* Ca₂AgCd (No. 225): r2SCAN+SOC heat of formation -0.30 eV atom⁻¹
* Y₃Al₄Ge₂ (No. 189): r2SCAN meta-GGA heat of formation -0.65 eV atom⁻¹
* LaAuCu₂ (No. 160): revTPSS (remark: doubtful: it includes the strain energy of another functional's geometry) heat of formation -0.26 eV atom⁻¹
* Rb₅AuO₂Te (No. 123): r2SCAN+D3(BJ) (remark: doubtful: it includes the strain energy of another functional's geometry) heat of formation -1.21 eV atom⁻¹
* Mg2Sn2SSe3 (Pmm2): r2SCAN meta-GGA heat of formation -0.89 eV atom⁻¹
* LaAu₄In (No. 216): vdW-DF (remark: doubtful: it includes the strain energy of another functional's geometry) heat of formation -0.42 eV atom⁻¹
* Cu₃Ag₃Al₂ (No. 189): LAK (remark: doubtful: it includes the strain energy of another functional's geometry) heat of formation -0.01 eV atom⁻¹
* La6CuAuGa4 (I4/mmm): PET-OMat-S (machine-learned potential) heat of formation -0.53 eV atom⁻¹
* ZrGa₂ (No. 191): PET-OMat-S (machine-learned potential) heat of formation -0.46 eV atom⁻¹
* zinc-blende CoN: HSE06 hybrid DFT heat of formation 0.64 eV atom⁻¹
* LiAuPbTe₂ (No. 13): r2SCAN meta-GGA heat of formation -0.53 eV atom⁻¹
* MgCdZnO3 (P-3m1): HSE06 hybrid DFT heat of formation -1.71 eV atom⁻¹